revTPSS gives Br substituting for S in Mg3SSeTe [Imm2] (1 in 5) (remark: doubtful: it includes the strain energy of another functional's geometry) a substitution energy of 1.81 eV.
PBE gives In2PSb [P3m1] a lowest optical phonon at the zone centre (negative if imaginary) of 35.91 cm⁻¹.
PBE+D3(BJ) gives a nanosheet of FeS [P4/nmm, tetragonal] (1-layer-thick film) a calculated band gap of 0.00 eV. In experiments on bulk FeS (phase not stated), the band gap is 0.1 eV.
r2SCAN gives Sr substituting for Y in LaYO3 [R32] (1 in 6) a net spin moment of the cell of 0.999 μB and a largest spin moment on one atom of 0.139 μB.
PBE+D4 predicts that the (110) facet of ordered RbBr$_{0.5}$I$_{0.5}$ [P4/mmm, tetragonal] (t$_{film}$ = 10.6 Å) has an electron affinity of 1.60 eV.
HSE06@PBE gives CdSnI$_3$Br [Cm, monoclinic] a calculated band gap of 2.34 eV.
PBEsol predicts that ordered PbS$_{0.5}$Se$_{0.5}$ [P4/mmm, tetragonal] has a volume of 27.1 Å³/atom.
PBE gives Be4SeS3 [P-43m] a highest zone-centre vibration of the computed cell of 647.2 cm⁻¹ and an energy of mixing from BeSe and BeS in the F-43m structure of 12.64 meV/atom.
rev-vdW-DF2 gives a nanosheet of ordered InTe$_{0.5}$Se$_{0.5}$ [Cm, monoclinic] (1-layer-thick film) an electron effective mass of 0.16 m_e.
LDA gives Sb on the Nb site in NbWS$_4$ [P-6m2, hexagonal] (1-in-4 replacement) a density of states within about 0.4 eV of the Fermi level of 0.249 states/eV per atom.
AM05 predicts that VNbO4 [I-4m2] has a magnetic moment of 0.30 μB/atom.
PBE predicts that the (11-20) facet of MgInAlO$_4$ [R3m, rhombohedral] (t$_{film}$ = 8.2 Å) has a calculated band gap of 1.92 eV.
HSEsol predicts that ScBiAl$_2$O$_6$ [R3, rhombohedral] has a calculated widest gap near the Fermi level of 4.112 eV and a calculated gap between filled and empty levels of 4.112 eV.
LAK gives Zr$_2$GeSiO$_8$ [I-4, tetragonal] a calculated band gap of 4.71 eV.
PBE+SOC predicts that HfPd2 [I4/mmm] (under +2.4% of biaxial strain in the (001) plane) has a density of states within about 0.4 eV of the Fermi level of 0.555 states/eV per atom.
PET-OMat-S (machine-learned potential) gives the (100) facet of D022 TiAl$_3$ (t$_{film}$ = 7.6 Å) a surface energy of 1.71 J/m2.